DFT results

Calculations on a pair made of a Sc-on-Mg substitution and a Sc-on-Mg substitution in MgO (space group Fm-3m) (charge 0, spin 1, about D2h symmetry, nucleus: O with 5 Mg at 2.07 to 2.12 Å and 1 Sc at 2.25 Å, 2.25 Å from the atom with the most spin, mean of 4 alike) with PBEsol on HSE06 geometries yield a ¹⁷O Fermi contact term of -0.64 MHz, a uniaxial hyperfine constant b of the oxygen-17 nucleus (A∥ = a + 2b) of -0.60 MHz and a N↑ − N↓ in the atom's Voronoi cell of 0.020 electrons.

Calculations on an ordered monolayer of the phosphonic acid C11H26NO3P (R-PO(OH)2 → RPO3H* + H*, R = 11-aminoundecyl, H* on a surface anion) on bare AlN(10-10) surface (grafting density 4.32 molecules/nm², 2 per simulation cell) with optB88-vdW on rev-vdW-DF2 geometries (remark: not checked against measurements; protons moved, so the layer isn't quite the equation's product; the molecules pull a cation off the surface, and may etch it) yield a ΔE_rxn per molecule (vs uncoated surface + gas, negative if favourable) of -7.13 eV.

With r²SCAN, we obtain for the recoil ejection of AlF from the surface of initially bare α-Al2O3(0001), then modified (O replaced by 2 F: 0.7 per nm²) (kick along the outward normal to the group AlF as a whole, which has 2 Al-O and 1 Al-F bonds to the surface and whose Al lies 1.63 Å below the highest atom, 1.37 nm² cell at 0 K) (remark: not checked against measurements) an unrelaxed removal energy of neutral AlF (all atoms fixed) of 10.74 eV.

Calculations on O vacancy in the vicinity of the a-Al2O3/a-HfO2 interface (at a depth of 0.9 Å in amorphous Al2O3 from interface 1) with HSE06 (remark: one site in one model; a lower structure may be missing; this method missed its lab check) yield an ε(+2/0) − E_VBM, a-HfO2 of 3.66 eV.

With r²SCAN, we obtain for an O atom (bonded to 1 In and 3 Zn; to 1 In and 2 Zn without the defect; 2.85 Å from the defect) at an O vacancy (charge +2; the missing O was bonded to 4 Zn; nearest metals Zn at 2.2 Å, Zn at 2.4 Å, Zn at 2.5 Å, Zn at 2.8 Å and Zn at 3.5 Å) in amorphous indium zinc oxide with an atomic In:Zn ratio of 1:3 (remark: such values missed their lab check; a learned potential made the glass) a nuclear quadrupole coupling constant C_Q of ¹⁷O of 4.54 MHz and an EFG asymmetry parameter η of 0.10.

Calculations on the recoil ejection of F from the surface of (110)-oriented Si slab terminated with one H per top atom and then given 4.8 F-for-H substitutions per nm² (PKA: F with 1 F–Si bond to the surface, depth from topmost atom: 0.01 Å, direction: outward normal, cell: 1.25 nm², temperature: 0 K) with RPBE on r2SCAN geometries (remark: the same calculation in r2SCAN missed its lab check on differences between elements' cohesive energies) yield an unrelaxed binding energy of F (cost of removal as a neutral atom, all atoms fixed) of 5.53 eV.

Calculations on perovskite SrZrO3 with 1 Ta for Zr and 1 N for O in 8 formula units (lowest arrangement found, stress-free, space group P1) with r2SCAN+rVV10 (remark: not checked against measurements) yield a normalized projection of the CBM onto Sr atoms of 0.06.

Calculations on Li-for-Ti substitution in amorphous TiB2 (unweighted average over sites) with PBEsol on r2SCAN geometries (remark: not checked against measurements; a learned potential made the glass; sites were chosen for an easy hop of the host's atom) yield an energy gained on bringing a Ti vacancy from far away to a neighbouring site of 0.01 eV.

Calculations on Se on O's site in bixbyite In2O3 (space group Ia-3) (net spin 1 μB at charge +5 and 0 μB at charge +4) with HSE06 (remark: it has rearranged away from the named sites; one charge is never the lowest (negative U); an unsure charge correction; the host also self-traps holes; such barriers missed their lab check, and real ones can be far lower) yield a classical h⁺ capture barrier (CCD curve crossing, q_initial = +4) of 0.18 eV and a nonradiative hole capture barrier in the Marcus approximation, charge state +4 before capture of 0.17 eV.

With optB86b-vdW, we obtain for a heterobilayer of ZrSSe over SnSe2, stacked AbC BaC, with atomic planes Se, Zr, S from the bottom up in the upper layer (site order bottom to top, uppercase = anion, coherently strained layers) (remark: not checked against measurements) a valence band edge referenced to the upper vacuum level of -5.992 eV and a conduction band edge with respect to the vacuum level above the slab of -5.369 eV.

With HISS, we obtain for a pair made of an Al-on-Si substitution and a N-site vacancy in β-Si3N4 (N site surrounded by 3 Si atoms averaging 1.74 Å away, m_tot(q = -1) = 1 μB, m_tot(q = -2) = 0 μB) (remark: the pair isn't bound at some charges; such values missed their lab check) a PL band width W(0 K) for electron capture by the -1 state of 0.60 eV and a photoluminescence linewidth at 0 K for recombination of a valence-band hole with the defect in charge state -2 of 0.60 eV.

Calculations on a recoiling P atom in InP (space group F-43m) (bonded to 4 In, 144-atom cell at 0 K, kicked along [-0.08 -1 -0.75], 33° from pointing at a bonded neighbour, on a line that passes 0.7 Å from the P atom 4.1 Å ahead, one trajectory after a recoil of 15.7 eV) with r2SCAN molecular dynamics yield a number of surviving interstitials, off-site atoms and antisites of 2, a like-atom replacement count of 1 and a final PKA displacement of 4.1 Å.

Calculations on an F atom (in F2N; bonded to N; one of 2 alike) of reacted NF3 (split into F2N (on Ge) and F (on Ge)) on dimerized Ge(100) (2×1) fully covered by OH/H pairs, one per dimer, with the OH groups in line along one side of the row (adsorbed at a surface density of 0.78 × 10¹⁴ per cm²) with r2SCAN on r2SCAN+rVV10 geometries (remark: other products may be lower) yield a ground-state Bader charge of F of -0.37 e.

Calculations on SiGe (F-43m) with Mg on 6.25% of the Si sites (1.5×10²¹ cm⁻³) (ordered alloy, periodic array of neutral dopants, at the undoped r2SCAN lattice, no spin-orbit coupling) with LAK on r2SCAN geometries (remark: not checked against measurements) yield an energy of the L-point electron valley measured from the conduction-band edge, without doping of 0.450 eV.

Calculations on CdTe (F-43m) with Sb on 3.12% of the Te sites (4.5×10²⁰ cm⁻³) (periodic array of neutral dopants, at the undoped r2SCAN+rVV10 lattice, no spin-orbit coupling) with r²SCAN (remark: not checked against measurements) yield a valence-band shift ΔE_v relative to the undoped crystal, aligned at the host cores of 0.143 eV, an unfolded spectral weight of the valence band maximum of 84 %, an antimony character of the valence band edge of 14 %, a CBM energy of the doped crystal relative to the pristine CBM, after alignment at the host cores of 0.058 eV, a CBM spectral weight of 99 % and an antimony character of the conduction band edge of 1.5 %.

With r²SCAN, we obtain for an O atom (bonded to 4 Zn; 3.77 Å from the defect) at interstitial H (charge +1; as a hydroxyl; nearest metals Zn at 2.5 Å, Zn at 2.5 Å, Zn at 2.6 Å, In at 2.7 Å and In at 3.2 Å) in a-InGaZnO (In:Ga:Zn = 2:1:3) (remark: such values missed their lab check; a learned potential made the glass; includes a lasting rearrangement of the glass) a nuclear quadrupole coupling constant C_Q of ¹⁷O of 1.36 MHz and an EFG asymmetry parameter η of 0.71.

With r²SCAN, we obtain for RuTi (100) (space group Pm-3m) (asymmetric Ti/Ru-terminated (1×1) slab, 15.3 Å thick, cut across a 1.53 Å interlayer gap and relaxed, top Ti atom of the Ti face) (remark: r2SCAN probably overstates the clean faces' magnetism) a vertical shift from the bulk lattice site (positive towards the vacuum) of -0.05 Å, a magnitude of the lateral shift from the unrelaxed bulk position of 0.00 Å, a net Bader charge of 1.00 e, a shortest Ti-Ru interatomic distance of 2.591 Å and a magnetic moment on the atom of 0.63 Bohr magnetons.

Calculations on a pair made of a F-on-O substitution and a Hf-on-Y substitution in cubic Y2O3 (space group Ia-3) (charge -1, spin 1/2, on the Y site with 6 O at a mean 2.28 Å, about C1 symmetry, nucleus: Hf with 5 O at 2.05 to 2.43 Å, part of the defect, 3.96 Å from the atom with the most spin) with r2SCAN on HSE06 geometries yield a N↑ − N↓ in the atom's Voronoi cell of 0.004 electrons.

With r2SCAN with half a core hole, we obtain for an O atom (neighbours Zn at 1.94 Å (which has 3 O), Ga at 1.94 Å (4 O), Ga at 1.97 Å (4 O), Zn at 2.37 Å (4 O); 2.0 Å from the defect) at an O vacancy (charge +2; the missing O was bonded to 2 Ga and 1 Zn; nearest metals Ga at 1.6 Å, Ga at 2.0 Å, Zn at 2.4 Å, Ga at 3.3 Å and Zn at 3.3 Å) in a-InGaZnO (In:Ga:Zn = 1:3:6) (broadening = 1 eV, energy calibrated to expt. ZnO peak) (remark: not checked against measurements; a learned potential made the glass; includes a lasting rearrangement of the glass) an O K-edge XAS peak cross-section (1st of 2 peaks) of 1.09 Mb and an oxygen K-edge photoabsorption cross section at peak 2 of 2 of 1.18 Mb.

Calculations on adsorbed CCHCHCCHC on the Mo–Si-terminated t-MoSi2(110) surface (t = tetragonal) with r2SCAN+rVV10//rev-vdW-DF2 (remark: the same calculation in rev-vdW-DF2 missed its lab check) yield a formation energy (reference species: CH4(g), H2(g)) of 7.13 eV.

With B3LYP-D4/C-PCM, we obtain for the second reaction intermediate of aqueous-phase cleavage of SiH2(GeH3)-GeH3, a SiGe cluster model, at the Si-Ge bond by HF accompanied by H3O⁺ (3 further explicit waters, etchant at 1 mol/L, its parts already together, associative path; at this point: with the bond broken and a new group on the center) an interatomic distance r(Si-Ge) for the bond to the departing group of 3.448 Å, a new Si–F bond length of 1.689 Å and an angle between the newly bound group and the leaving group at the reaction center of 158 degrees.

Calculations on a pair made of a La-on-Zr substitution and a N-on-O substitution in zircon (ZrSiO4) (charge +1, spin 1/2, about C1 symmetry, nucleus: N with 1 O at 1.37 Å, 1 Si at 1.81 Å, 1 Zr at 2.26 Å and 1 La at 2.64 Å, part of the defect and with the most spin) with r2SCAN on HSE06 geometries (remark: a lower, rearranged state exists) yield a ¹⁴N quadrupole coupling constant e²qQ/h of -6.58 MHz and a N↑ − N↓ in the atom's Voronoi cell of 0.645 electrons.

With optB88-vdW//rev-vdW-DF2, we obtain for cyclo[CH(SiH3)CHCHCHCH] adsorbed on Si-terminated Mo5Si3(110) (remark: the same calculation in rev-vdW-DF2 missed its lab check; some starts fell apart, so it may be short-lived) an adsorption energy (negative values indicate binding) of -1.64 eV and a formation energy referenced to gas-phase SiH4, CH4 and H2 of 4.33 eV.

Calculations on a pair made of a Sb-on-Si substitution and a F interstitial in zinc-blende Si0.5Ge0.5 (space group F-43m) (an ordered alloy, charge 0, Cs symmetry, local vibrational mode: the 2nd highest of 5 found about its light atoms, mostly of atoms other than the defect's F) with r²SCAN (remark: the defect has a further local mode, which wasn't calculated) yield a change in harmonic wavenumber when one silicon-28 atom 1.84 Å from the defect's fluorine is replaced by silicon-30 of -4.1 cm-1.